Simulation summary

HSE06 + spin-orbit coupling gives an In0.25Ga0.75As/In0.5625Al0.4375As heterostructure, coherently strained to (001)-oriented In0.375Al0.625As an electron barrier from the first layer into the second of 0.339 eV, a hole barrier from the first layer into the second of 0.228 eV, a computed first layer's gap of 0.750 eV and a computed second layer's gap of 1.32 eV.

r2SCAN+rVV10 with HSE06 band edges gives a HfIr3(110) (Pm-3m) contact to La2Hf2O7(110) (Fd-3m) (remark: this method failed a lab check: a barrier's change between two metals on one substrate) an electron barrier of 2.22 eV and a hole barrier of 3.68 eV.

r2SCAN+rVV10 with HSE06 band edges gives Pna21 BiInO3(100) on F-43m ZnS(100) a valence offset (film less substrate) of -0.226 eV and a conduction offset (film less substrate) of 0.208 eV.

r2SCAN+rVV10 predicts that a CaFI/MoSi2N4 heterobilayer has a binding energy of 14.1 meV/Å², a spacing of 3.57 Å and an interface dipole of 0.0211 eV.

r2SCAN+rVV10 predicts that the Ca(110) (Fm-3m)/SrAgP(10-10) (P63/mmc) interface (remark: this method failed a lab check: work of separation) has a work of separation of 1.46 J/m².

r2SCAN+rVV10 with HSE06 band edges gives Cmc21 Bi2SiO5(100) on P42/nmc ZrO2(100) a valence offset (film less substrate) of 0.955 eV and a conduction offset (film less substrate) of -1.00 eV.

r2SCAN+rVV10 gives the SrHCl(001) (P4/nmm)/GaAs(100) (F-43m) interface a work of separation of 0.465 J/m², a shortest distance across of 2.90 Å and an interface dipole of -0.354 eV.

r2SCAN+rVV10 gives the Na(110) (Im-3m)/Si2N2O(010) (Cmc21) interface, fit 3 a shortest distance across of 2.25 Å and an interface dipole of -1.25 eV.